Task: estimate the GGA-PBE result for Mn<sub>3</sub>Al [Fm-3m] (remark: not the ground state).
Answer: volume per atom 12 Å³/atom